DFT results

According to DFT-r2SCAN, HfCuZnSn in Pmmm has a real relative permittivity (n² − k²) at 633 nm of 7.4 and an imaginary part of the dielectric function at 633 nm of 19.

At the DFT-r2SCAN level, La3Pt2Al4 in C2/m shows a real relative permittivity (n² − k²) at 633 nm of -3.5 and an imaginary part of the dielectric function at 633 nm of 16.

At the DFT-r2SCAN level, tantalum dioxide in I41/a shows a main component Vzz of the EFG tensor at Ta of -8.71 ×10²¹ V/m², a Ta quadrupolar asymmetry parameter ηQ of 0.93, an absolute value of the nuclear quadrupole coupling constant of tantalum of 667 MHz and a highest zero-field quadrupole resonance frequency of the Ta nuclei of 130 MHz.

At the DFT-r2SCAN level, barium germanate in P-1 shows an energy spacing of the two uppermost valence bands of 0.00 eV.